First-principles data

| Formula | Space group | System | Theory | Remark | Result | experimental value |
|---|---|---|---|---|---|---|
| Zr3GeO8 | Fmm2 | S substituting for O (3-fold site), 1 in 16 | LDA | - | theoretical max. energy gap near EF 2.530 eV; theoretical energy of the lowest unoccupied state relative to the highest occupied state 2.530 eV | - |
| Ba2Ag3In4Ga | C222 | Pb substituting for In (site 3 of 3), 1 in 12 | HSE06 | - | substitution energy E_sub 0.04 eV | - |
| ZnNbF6 | R-3 | (11-20) slab, 10.5 Å film | r2SCAN+rVV10 | - | surface energy σ 0.69 J m⁻² | - |
| CaPbS2 | P4/mmm | - | r²SCAN | - | lattice constant a 4.145 angstrom; unit-cell edge length c 5.852 angstrom; ρ_calc 5.142 g cm⁻³; ⟨dNN⟩ 2.926 angstrom; mean interatomic distance between sulfur and its 6 nearest neighbouring atoms 2.929 angstrom | - |
| ordered LaP0.8Sb0.2 | C2/m | neutral Va_La defect (next to 5 P and 1 Sb), 30-atom cell | r²SCAN | - | mean outward relaxation of the nearest neighbours around the defect 0.103 angstrom; largest displacement of a host atom 0.291 angstrom | - |
| Mg3PdZn | C2/m | - | MS-B86bl | doubtful: it includes the strain energy of another functional's geometry | formation enthalpy -0.34 eV per atom | - |
| Au2Sn | I4/mmm | (101) surface, 13.6 Å film | SOGGA | - | theoretical band gap 0.00 eV | - |
| HgC4N2H4Br2 | C2/m | neutral Va_Br defect, 26-atom cell | LDA | - | M_tot per cell 0.990 μ_B; highest spin moment of any atom 0.574 μ_B | - |
| UCuGe | P-6m2 | (11-20) slab, 6.1 Å film | HSE06 | - | electron work function 3.89 eV | - |
| Ca3Rh8In | R3m | Pd substituting for Rh (site 2 of 4), 1 in 32 | r²SCAN | - | lattice constant a 5.264 angstrom; unit-cell edge length c 25.90 angstrom; doped-site bond distance d_avg, averaged over the 6 nearest neighbours 2.703 angstrom; change in cell volume per atom 0.229 % | - |
| Ba8Au2P2TeSeS2 | Pm | - | PET-OMAD-S (machine-learned potential) | - | bulk modulus B 34 GPa | - |
| Nb4Rh | R-3m | - | r²SCAN | - | mean atomic volume 17.0 A^3/atom | - |
| ordered AlAs0.8Sb0.2 | Cm | S_As defect (site 2 of 2), 1 in 12 | LDA | doubtful: it includes the strain energy of another functional's geometry | substitution energy E_sub 0.05 eV | - |
| Ti3VC3 | Cmcm | (0 0 1) slab, 8.6 Å film | PET-MAD-S 1.6 (machine-learned potential) | - | surface energy σ 1.91 J m⁻² | - |
| Pb2HgS2I2 | C2/m | (0 1 0) slab, 11.1 Å film | r²SCAN | - | E_vac − E_VBM 5.98 eV | - |
| LaRhNP | P4/nmm | (1 0 0) slab, 5.8 Å film | mBEEF | - | D(E) averaged from about 0.2 eV below to about 0.2 eV above EF 0.516 states/eV per atom | - |
| CsMo3S3 | P63/m | (0001) slab, 6.6 Å film | PET-MAD-S 1.6 (machine-learned potential) | - | surface energy σ 0.96 J m⁻² | - |
| ordered In0.8Ga0.2P0.8As0.2 | I-4m2 | neutral As_In defect (next to 4 P), 30-atom cell | PBEsol | - | theoretical energy of the lowest unoccupied state relative to the highest occupied state 0.200 eV | - |
| ZnVO3 | Cmcm | (0 1 0) slab, 20.3 Å film | LDA | - | theoretical band gap 0.24 eV | - |
| IrCo3Ni | R3m | (11-20) slab, 5.1 Å film | r²SCAN | - | net magnetization 1.50 μB per atom | - |
| LiFeC2O6 | R-3 | S_O defect, 1 in 24 | r²SCAN | not the ground state | substitution energy E_sub 3.71 eV | - |
| Mn2AgAl3 | P4/mmm | neutral Al_Mn defect, 24-atom cell, from the pure elements | PBEsol | - | formation enthalpy 0.70 eV | - |
| γ-Mg2GeO4 | - | In_Ge defect, 1 in 8 | HSE06 | - | theoretical max. energy gap near EF 4.949 eV; theoretical energy of the lowest unoccupied state relative to the highest occupied state 0.000 eV | Mg2GeO4 (spinel, Fd-3m): optical gap = 5.1 eV (film, spectroscopic ellipsometry) |
| Nb8TaAl3Mo4 | Pm-3m | - | r²SCAN | doubtful | mixing energy relative to Nb2AlMo and Nb2TaMo in the Fm-3m structure -30.42 meV atom⁻¹ | - |